InGaZnO4 (P2/m), Li on Zn's site next to Si on Ga's site, Ga and Zn ordered in rows, charge 0, atom: Li with 5 O at 1.95 to 2.41 Å, part of the defect by PBEsol ΔSCF on r2SCAN geometries (remark: such values missed their lab check, which had only other elements) → Li 1s BE shift referenced to the lithium-on-zinc defect with charge -1 0.58 eV
diamond cubic elemental silicon, O interstitial neighboring a Li interstitial, charge +1, atom: Li with 1 O at 1.87 Å and 7 Si at 2.49 to 2.84 Å, part of the defect by PBEsol ΔSCF on r2SCAN geometries (remark: such values missed their lab check, which had only other elements; one k-point can split like atoms by about 0.3 eV) → Li 1s BE shift referenced to the Li_i defect with charge +1 0.05 eV